First-principles data

## MgIn12Sn3 (space group P4/mmm), neutral Mg-on-In antisite (site 4 of 5), 32-atom cell
DFT-r2SCAN results
density of states within about 0.4 eV of the Fermi level: 0.422 states/eV per atom

## zirconium monosulfide (space group P4/nmm), Pd_{Zr} center, 1 in 16
DFT-r2SCAN results
remark: doubtful: the cells may differ in a second way, such as a distortion that only some of them made, so their differences needn't come from the stated change
density of states within about 0.4 eV of the Fermi level: 0.481 states/eV per atom

## IrSn (space group P-3m1)
SOGGA results
density of states within about 0.4 eV of the Fermi level: 0.442 states/eV per atom

## Ge4Ni7 (space group P-6m2), V_{Ni}× center (site 1 of 4), 33-atom cell
DFT-HSE06 results
density of states within about 0.4 eV of the Fermi level: 0.377 states/eV per atom

## Al2CoCu (space group Fm-3m), Zn_{Cu} center, 1 in 8
WC results
density of states within about 0.4 eV of the Fermi level: 0.511 states/eV per atom

## O4TiW (space group P21212)
HSEsol results
density of states within about 0.4 eV of the Fermi level: 0.321 states/eV per atom

## Mo3ReS6Se2 (space group Pmm2)
GFN1-xTB (tight binding) results
remark: doubtful: it relaxed to a cell whose proportions differ from the given one's by over 8%
density of states within about 0.4 eV of the Fermi level: 0.252 states/eV per atom

## IrPt7 (space group Fm-3m), Ir_{Pt}× center (next to 2 Ir and 10 Pt), 32-atom cell
DFT-PBEsol results
density of states within about 0.4 eV of the Fermi level: 1.457 states/eV per atom